Computed values

A neutral Ag-on-Ge antisite in Ag2GeTe3 (Cm) (30-atom cell, from the pure elements) was studied in SevenNet-0 (machine-learned potential), where its defect formation enthalpy ΔH_f equals 0.9 eV.

Within optB88-vdW, the (0001) face of SnGe (P6₃/mmc, no. 194) (14.1 Å film, hydrogen-capped) is found to have a WF of 4.3 eV.

A neutral vacancy on the Cu sublattice (VCu) (site 2 of 2) in YCu₆Ga₆ (C2/m, no. 12) (26-atom cell) was studied in DFT-r2SCAN, where its average outward displacement of the defect's nearest neighbors equals -0.059 Å and its displacement d_max of the most displaced host atom equals 0.108 Å.

Within DFT-r2SCAN, Si substituting for Al (site 2 of 2) in In2AlP3 (Pm) (1 in 4) is found to have a substitution energy of 2.1 eV.

Within DFT-HSE06, a (010)-oriented film of Ta₂NbAsP₂ (about 15 Å thick ({10-10} on the underlying hexagonal axes), with V for the outermost Ta) (remark: doubtful) is found to have a WF of 4.2 eV.

TiV₃ (P4/nmm, no. 129) was studied in DFT (LDA), where its N(E) within ~0.2 eV of E_F equals 1.773 states/eV per atom.

Within HSE12s, the (010) surface of Al2O3 (P21/c) (12.0 Å film) is found to have a computed energy band gap of 5.3 eV. In experiments on bulk Al2O3 (phase not stated), the band gap is 8.8 eV (direct).

Within DFT-PBEsol, rock salt mercury sulfide is found to have a computed energy band gap of 0.0 eV. Measurements on HgS (P3121) find a band gap of 2.1 eV (red form).

Within DFT-r2SCAN, the (010) face of Ru₃CuAl₆ (Amm2, no. 38) (4.3 Å film) (remark: doubtful) is found to have a N(E) within ~0.2 eV of E_F of 0.484 states/eV per atom.

Neutral He in an interstitial position (Heᵢ) in VAl₂Cl₈ (C2/c, no. 15) (44-atom cell) was studied in rVV10, where its total spin magnetic moment of the cell equals 12 μ_B and its largest atomic spin magnetic moment equals 2.549 μ_B.

NiSe₆F₂ (C2/m, no. 12) was studied in r2SCAN+rVV10 (remark: doubtful), where its effective mass of electrons equals 1.22 mₑ.

CsK₃Sc₄Te₈ (Imm2, no. 44) was studied in DFT-r2SCAN, where its crystal density equals 4.465 g cm⁻³, its average nearest-neighbor distance equals 3.114 Å, its unit-cell edge length a equals 4.319 Å, its b-axis lattice constant equals 33.43 Å, its length of lattice vector c equals 7.474 Å and its average bond length from Cs to its 6 closest atoms equals 3.679 Å.